1. Pt2Ir2La2P3 (space group I-4m2), Se dopant on a P site (SeP) (5-fold site), 1 in every 12 substituted: PBEsol (remark: doubtful: it relaxed to a cell whose proportions differ from the given one's by over 8%) D(E) averaged from about 0.4 eV below to about 0.4 eV above EF 0.359 states/eV per atom
2. W2V2CN3 (space group Fmm2): HSE06 D(E) averaged from about 0.4 eV below to about 0.4 eV above EF 0.206 states/eV per atom